With G0W0 and the Wannier-Mott model, for the lowest exciton, which may be dark or indirect, we obtain for the barium zirconium sulfide Ba$_{2}$ZrS$_{4}$ (I4/mmm, no. 139) (geometry from r2SCAN plus rVV10 nonlocal correlation) (remark: estimated for the indirect exciton, with the direct one at 1.90 eV, and with the binding by the Wannier–Mott model) a computed E$_{g}$ (optical) of 1.71 eV.